formula	symmetry	theory	remark	magnetic moment [μB per atom]
Ag8Cd15Al8WO32	I-4	r2SCAN	-	0.00
Ag2SnTeSe2	Cmc21	r²SCAN+rVV10	-	0.00
RbCuO	I4/mmm	HSE06	-	0.00
ZrNiCd	Cmcm	r2SCAN	-	0.00
AgGa2AsSe2	I-4m2	r2SCAN	-	0.00
Hg8Tl	I4/mmm	r²SCAN+rVV10	-	0.00
Ni6ZnSb	P-6m2	r2SCAN	the magnetic order is undecided	0.00
Cs8K8AgPb15Cl48	P1	r²SCAN+rVV10	-	0.00
Li2La2Co15	R-3m	r2SCAN	-	1.29
Ba8MgSn7O16	Cm	r²SCANh	-	0.00
NdPtSb	P63mc	r2SCAN	4f moments left out	0.00
Hf7Sn8NbF48	I4/mmm	r²SCAN0	the magnetic order is undecided	0.02
BaZn11	I41/amd	r2SCAN	-	0.00
SrZrO3	P63/mmc	r2SCAN	-	0.00
Ba4Zr3O10	I4/mmm	HSE06	-	0.00
Zr5Zn4	P63/mcm	r2SCAN	-	0.00